First-principles data

## BaNi9P5 in P63/mmc
r2SCAN meta-GGA results
colour CIELAB (L*): 77
colour CIELAB (a*): 0.00
colour CIELAB (b*): 6
colour CIELAB (C*): 6

## YbZn2 in Imma
r2SCAN meta-GGA results
colour CIELAB (L*): 86
colour CIELAB (a*): -3
colour CIELAB (b*): 5
colour CIELAB (C*): 5

## Zr2Al4C5 in R-3m
r2SCAN meta-GGA results
colour CIELAB (L*): 66
colour CIELAB (a*): 9
colour CIELAB (b*): 18
colour CIELAB (C*): 21

## LaRh2Al9 in P6/mmm
r2SCAN meta-GGA results
colour CIELAB (L*): 83
colour CIELAB (a*): 2
colour CIELAB (b*): 3
colour CIELAB (C*): 4

## Ca2Pd3As5 in Ibam
r2SCAN meta-GGA results
colour CIELAB (L*): 75
colour CIELAB (a*): 1
colour CIELAB (b*): 4
colour CIELAB (C*): 4

## Y3Pt5 in Cmcm
r2SCAN meta-GGA results
colour CIELAB (L*): 80
colour CIELAB (a*): -1
colour CIELAB (b*): 5
colour CIELAB (C*): 5

## Sc4Ru7Ge6 in Im-3m
r2SCAN meta-GGA results
colour CIELAB (L*): 77
colour CIELAB (a*): 0.00
colour CIELAB (b*): 1
colour CIELAB (C*): 1

## Au4Zn5 in I4/mmm
r2SCAN meta-GGA results
colour CIELAB (L*): 91
colour CIELAB (a*): 0.00
colour CIELAB (b*): 3
colour CIELAB (C*): 3